Within r²SCAN, the (111) half-Heusler YPdSb surface in F-43m (Sb-terminated, with Pd beneath, from the bulk band edges) is found to have an ionisation energy of 5.01 eV.
A random alloy of Cu2ZnGe0.5Sn0.5S4 in I-42m was studied in r²SCAN, where its atomic volume equals 19.2 Å3/atom.
Within r²SCAN with HSE06 band edges, a S vacancy (VS) in rock-salt calcium sulphide in Fm-3m (in the growth that favours it most) (remark: further charges may be stable) is found to have a defect formation energy with EF halfway between the VBM and CBM of -0.63 eV.
Within HSE, a Ge–Si defect pair (GeAl–SiAl) in α-aluminum oxide is found to have a metastable double acceptor level (-/2-) above Ev of 6.13 eV and a metastable double acceptor level (-/2-) below Ec of 1.98 eV.
The (111) surface of MgCo2S4 in Fd-3m (ending in half a plane of Co over Mg, from the bulk band edges) was studied in r²SCAN, where its ionisation energy equals 4.40 eV.
the (010) Ir1 O9 P3 surface in P-1 (terminated by half a plane of O, with half a plane of Ir, half a plane of O and O beneath) was studied in r²SCAN, where its isotropic surface stress f (tensile positive) equals 0.0 N/m.
Sr on Ag's site in AgZn2InS4 in I-42m was studied in r²SCAN with HSE06 band edges, where its donor level (+/0) above Ev equals 2.15 eV and its donor level (+/0) below Ec equals 0.03 eV.
Interstitial Se (Se_i) in Cu1 Rb2 Se4 Ta1 in Fddd was studied in r²SCAN+rVV10 with HSE06 band edges, where its ZPL energy for hole capture by the -1 charge state equals 2.33 eV, its reorganisation energy λ for hole capture by a centre of charge -1 equals 0.82 eV, its avg. phonon energy (h⁺ capture at q = -1) equals 20 meV, its lower-bound Huang-Rhys factor for capture of a hole by the defect with charge -1 equals 42.0, its classical NMP hole-capture barrier (initial charge state -1) equals 0.69 eV and its luminescence band maximum for radiative capture of a hole by the defect with charge -1 equals 1.51 eV.